When Sc₂PdIn [P4/mmm, #123] is calculated with DFT (r2SCAN), the modulus of the palladium nuclear quadrupole coupling e²Qq/h is 46.6 MHz, the position of the highest-frequency peak in the palladium NQR spectrum is 14.0 MHz, the electric field gradient (EFG) V_zz at indium nuclei is 0.55 ×10²¹ V/m², the indium electric field gradient (EFG) asymmetry parameter is 0.00, the modulus of the indium nuclear quadrupole coupling e²Qq/h is 10.2 MHz and the position of the highest-frequency peak in the indium NQR spectrum is 1.70 MHz.

We ran r2SCAN+U on MgVP₂O₇ [P1̄, #2] and found that its modulus of the vanadium nuclear quadrupole coupling e²Qq/h is 3.70 MHz and its position of the highest-frequency peak in the vanadium NQR spectrum is 0.787 MHz.

When Na₄CuAgP₂ [C2/m, #12] is calculated with DFT (r2SCAN), the modulus of the copper nuclear quadrupole coupling e²Qq/h is 50.5 MHz, the position of the highest-frequency peak in the copper NQR spectrum is 25.5 MHz, the electric field gradient (EFG) V_zz at silver nuclei is -22.7 ×10²¹ V/m², the silver electric field gradient (EFG) asymmetry parameter is 0.29, the electric field gradient (EFG) V_zz at phosphorus nuclei is 2.21 ×10²¹ V/m² and the phosphorus electric field gradient (EFG) asymmetry parameter is 0.28.

When Sc₃NiRu₂In₃ [P6̄2m, #189] is calculated with DFT (r2SCAN), the modulus of the nickel nuclear quadrupole coupling e²Qq/h is 15.0 MHz, the position of the highest-frequency peak in the nickel NQR spectrum is 7.49 MHz, the electric field gradient (EFG) V_zz at ruthenium nuclei is 4.31 ×10²¹ V/m², the ruthenium electric field gradient (EFG) asymmetry parameter is 0.00, the modulus of the ruthenium nuclear quadrupole coupling e²Qq/h is 47.9 MHz and the position of the highest-frequency peak in the ruthenium NQR spectrum is 14.4 MHz.

When ordered Rb₀.₅Na₀.₅Tl₂ [P6/mmm, #191] is calculated with DFT (r2SCAN), the modulus of the sodium nuclear quadrupole coupling e²Qq/h is 0.558 MHz, the position of the highest-frequency peak in the sodium NQR spectrum is 0.279 MHz, the electric field gradient (EFG) V_zz at thallium nuclei is 17.2 ×10²¹ V/m² and the thallium electric field gradient (EFG) asymmetry parameter is 0.00.

When Nb2MoGa2 [P4/mbm] is calculated with DFT (r2SCAN), the modulus of the molybdenum nuclear quadrupole coupling e²Qq/h is 1.66 MHz, the position of the highest-frequency peak in the molybdenum NQR spectrum is 0.497 MHz, the electric field gradient (EFG) V_zz at gallium nuclei is -2.92 ×10²¹ V/m², the gallium electric field gradient (EFG) asymmetry parameter is 0.09, the modulus of the gallium nuclear quadrupole coupling e²Qq/h is 12.1 MHz and the position of the highest-frequency peak in the gallium NQR spectrum is 6.04 MHz.

We ran DFT (r2SCAN) on ScZnGaSn [Pmmm, #47] and found that its modulus of the zinc nuclear quadrupole coupling e²Qq/h is 7.40 MHz, its position of the highest-frequency peak in the zinc NQR spectrum is 2.21 MHz, its electric field gradient (EFG) V_zz at gallium nuclei is 7.44 ×10²¹ V/m², its gallium electric field gradient (EFG) asymmetry parameter is 0.58, its modulus of the gallium nuclear quadrupole coupling e²Qq/h is 30.8 MHz and its position of the highest-frequency peak in the gallium NQR spectrum is 16.2 MHz.

We ran DFT (r2SCAN) on Ru2MnGa [P4/mmm] and found that its modulus of the manganese nuclear quadrupole coupling e²Qq/h is 7.63 MHz, its position of the highest-frequency peak in the manganese NQR spectrum is 2.29 MHz, its electric field gradient (EFG) V_zz at gallium nuclei is -2.44 ×10²¹ V/m², its gallium electric field gradient (EFG) asymmetry parameter is 0.00, its modulus of the gallium nuclear quadrupole coupling e²Qq/h is 10.1 MHz and its position of the highest-frequency peak in the gallium NQR spectrum is 5.05 MHz.

When SrMn₂Pt₃ [P6/mmm, #191] is calculated with DFT (r2SCAN), the modulus of the manganese nuclear quadrupole coupling e²Qq/h is 57.7 MHz and the position of the highest-frequency peak in the manganese NQR spectrum is 17.3 MHz.

When KTl₃Th₂Te₆ [C2/m, #12] is calculated with r2SCAN+rVV10, the modulus of the thorium nuclear quadrupole coupling e²Qq/h is 827 MHz and the position of the highest-frequency peak in the thorium NQR spectrum is 234 MHz.

We ran r2SCAN+rVV10 on C5H5ClCuN2O3 [C2/c] and found that its modulus of the chlorine nuclear quadrupole coupling e²Qq/h is 27.9 MHz and its position of the highest-frequency peak in the chlorine NQR spectrum is 14.1 MHz.

We ran DFT (r2SCAN) on SrInGaF₆ [P312, #149] and found that its modulus of the indium nuclear quadrupole coupling e²Qq/h is 7.74 MHz, its position of the highest-frequency peak in the indium NQR spectrum is 1.29 MHz, its electric field gradient (EFG) V_zz at gallium nuclei is 0.79 ×10²¹ V/m², its gallium electric field gradient (EFG) asymmetry parameter is 0.00, its modulus of the gallium nuclear quadrupole coupling e²Qq/h is 3.28 MHz and its position of the highest-frequency peak in the gallium NQR spectrum is 1.64 MHz.